{"formula": "gas-phase dissociative electron attachment e⁻ + ZrH(vinyl)3 → Zr(vinyl)3⁻ (rearranged) + H", "xc": "ωB97M-V//ωB97X-D3(BJ)", "remark": "not checked against measurements; a ground state's spin is unsure", "thermochemical threshold energy at 0 K [eV]": 2.68}
{"formula": "the gas-phase dissociative ionization e⁻ + Y(NH2)(NEtMe)2 → Y(NEtMe)2⁺ (rearranged) + NH2 + 2 e⁻", "xc": "ωB97M-V//ωB97X-D3(BJ)", "remark": "not checked against measurements", "thermochemical threshold energy at 0 K [eV]": 9.02}
{"formula": "the gas-phase ion-pair formation e⁻ + BCl2(OPh) → BCl(OPh)⁺ + Cl⁻ + e⁻", "xc": "CCSD(T)//ωB97X-D3(BJ)", "remark": "not checked against measurements", "thermochemical threshold energy at 0 K [eV]": 8.17}
{"formula": "the gas-phase dissociative electron attachment e⁻ + Mo(CO)3(PH3) → Mo(CO)2(PH3)⁻ + CO", "xc": "CCSD(T)//ωB97X-D3(BJ)", "remark": "not checked against measurements", "thermochemical threshold energy at 0 K [eV]": 0.78}
{"formula": "gas-phase dissociative electron attachment e⁻ + ZrH(iPr)3 → ZrH(iPr)2⁻ (rearranged) + iPr", "xc": "B2GP-PLYP-D3(BJ)//ωB97X-D3(BJ)", "remark": "not checked against measurements; a ground state's spin is unsure", "thermochemical threshold energy at 0 K [eV]": 2.43}
{"formula": "gas-phase ion-pair formation e⁻ + SePhCl → SeCl⁻ + Ph⁺ + e⁻", "xc": "CCSD(T)//ωB97X-D3(BJ)", "remark": "not checked against measurements", "thermochemical threshold energy at 0 K [eV]": 8.94}
{"formula": "the gas-phase dissociative electron attachment e⁻ + Te(NH2)(OtBu) → Te(NH2) + OtBu⁻", "xc": "B2GP-PLYP-D3(BJ)//ωB97X-D3(BJ)", "remark": "not checked against measurements", "thermochemical threshold energy at 0 K [eV]": 0.61}
{"formula": "gas-phase EI fragmentation pathway Mn(CF₃)(CO)₄ + e⁻ → [Mn(CO)₄]⁺ + CF₃ + 2e⁻", "xc": "ωB97M-V//ωB97X-D3(BJ)", "remark": "not checked against measurements; a ground state's spin is unsure", "thermochemical threshold energy at 0 K [eV]": 9.46}